{"formula": "SiO2/Si(001) (model 2)", "case": "Si dangling bond (backed by three Si, a model of the Pb1 centre) near the interface, 1.1 Å into the Si from interface 2, total charge 0, reaction: Si-H → H in one of that atom's back bonds", "xc": "HISS", "remark": "one path at one site in one model; the bonds that change differ from those named; an end point may not be fully relaxed; the same calculation in HSE06 missed its lab check", "EFS − EIS [eV]": 1.54}
{"formula": "threefold-coordinated Si atom with one dangling bond and three C neighbours, near the interface between SiO2 and the polar (0001) and (000-1) faces of 4H-SiC (model no. 2)", "case": "0.7 Å into the 4H-SiC from interface 1, the Si face, (0001), of 4H-SiC against SiO2, total charge 0, reaction: Si• + H2 → Si-H + H", "xc": "RPBE", "remark": "one path at one site in one model; the end is hardly a minimum; the same calculation in HSE06 missed its lab check", "EFS − EIS [eV]": 0.70}